When K2BeGeTe4 (space group I-42m) is calculated with the study of doping limits (r²SCAN+rVV10, against HSE06's band edges), the n-type pinning energy below the CBM is 0.17 eV and the Fermi-level limit for hole doping, measured upward from the top of the valence band is 0.39 eV.
When the (110) face of GaLa$_3$O$_6$ (space group Cmc2$_1$) is calculated with RPBE, the H adsorption energy (RPBE) is 0.87 eV.
When Ba2LuNbO6 (space group Fm-3m) is calculated with r2SCAN meta-GGA, the modulus of rigidity is 94 GPa and the Young modulus is 234 GPa.
When interstitial Cu in Cd4TeSe3 (space group P-43m) is calculated with r²SCAN+rVV10 (remark: may include the filling of a band), the binding energy of an extra copper atom to the host lattice is -1.83 eV.
We ran r2SCAN meta-GGA on interstitial O (O$_{i}$) in lead zirconate titanate 50/50 (space group P4mm) and found that its binding energy of an extra oxygen atom to the host lattice is -1.06 eV, its V(host + one O atom) − V(host) is 14.1 Å³ and its change in total magnetic moment of the cell on adding one O atom is 0.00 Bohr magnetons.
We ran GGA-PBEsol on InAg$_3$Ba$_2$ (space group Cm) and found that its volume per atom is 28 Å^3/atom.
When SnNiAc (space group Pnma) is calculated with r2SCAN meta-GGA, the theoretical density is 9.21 g/cm³, the E$_{compound}$ − E$_{competing}$ phases is 65 meV per atom, the cohesive energy of the solid is 4.34 eV/atom and the density of states at the Fermi energy is 0.76 per eV per atom.
When Rh$_3$TbB$_2$ (space group P6/mmm) is calculated with r2SCAN meta-GGA, the modulus of rigidity is 115 GPa and the Young modulus is 295 GPa.
We ran r2SCAN meta-GGA on the (221) surface of YPd (space group Pm-3m) and found that its workfunction is 3.1 eV.
When Nb$_8$Lu$_7$BaC$_{16}$ (space group P$\bar{1}$) (spin-paired calculation) is calculated with r2SCAN meta-GGA, the ΔE$_f$ is -0.5 eV/atom.
We ran r2SCAN meta-GGA on the (11-20) surface of Cd3Zn12VSe16 (space group R3m) and found that its specific surface energy is 0.4 J/m^2.
When the (010) face of GaRuMg (space group Cmcm) is calculated with RPA, on RPBE's structures, the CO adsorption energy (RPA) is -0.86 eV.
We ran r2SCAN meta-GGA on Ba$_3$Nb$_2$O$_{18}$P$_4$ (space group P$\bar{1}$) and found that its computed energy band gap is 3.7 eV.
When the (11$\bar{2}$) face of ReLi$_2$Br$_6$ (space group C2/m) is calculated with r²SCAN+rVV10, the specific surface energy is 0.2 J/m^2.
When the (100) face of OsNi (space group P4/mmm) (spin-paired calculation) is calculated with r2SCAN meta-GGA, the specific surface energy is 2.7 J/m^2.
We ran r2SCAN meta-GGA on GaNb$_5$Sb$_2$ (space group I4/mcm) and found that its theoretical density is 8.83 g/cm³, its E$_{compound}$ − E$_{competing}$ phases is 10 meV per atom, its cohesive energy of the solid is 5.38 eV/atom and its density of states at the Fermi energy is 0.45 per eV per atom.
When the (100) face of BeMgSi$_2$As$_4$ (space group I$\bar{4}$) is calculated with r2SCAN meta-GGA (remark: on (100), next to Mg), the r2SCAN activation energy for dissociation of adsorbed H$_2$ is 0.66 eV, the ΔE‡_diss from H$_2$(g) (r²SCAN) is 0.54 eV and the H$_2$ dissociation TS energy (r2SCAN) is 0.54 eV.
When ZnRh$_3$Sr$_2$ (space group R$\bar{3}$m) is calculated with r2SCAN meta-GGA, the theoretical density is 7.97 g/cm³, the E$_{compound}$ − E$_{competing}$ phases is -1 meV per atom, the cohesive energy of the solid is 3.92 eV/atom and the density of states at the Fermi energy is 0.53 per eV per atom.
When AlB2-type tantalum diboride (space group P6/mmm) is calculated with GGA-PBEsol, the magnetic moment is 0.0 μB per atom.
When ReTe2 (space group P-1) is calculated with HSE06 hybrid DFT, the computed energy band gap is 0.9 eV.
When Hg$_4$MgSe$_5$ (space group I$\bar{4}$) is calculated with HSE06 hybrid DFT, the computed energy band gap is 0.6 eV.
When the (10$\bar{1}$1) face of hcp copper is calculated with r²SCAN+rVV10, the workfunction is 4.7 eV. In the lab, Cu (phase not stated) shows a work function of 4.48 eV (approximate, surface state affects value, photoelectric threshold).
When the dysprosium hafnium nitride DyHf4N6 (space group Cmcm, orthorhombic) is calculated with r2SCAN meta-GGA, the modulus of rigidity is 141 GPa and the Young modulus is 352 GPa.
We ran r²SCAN+U on the ($\bar{1}$11) face of Mn$_{16}$Si$_{15}$O$_{48}$C (space group P1) and found that its specific surface energy is 0.9 J/m^2.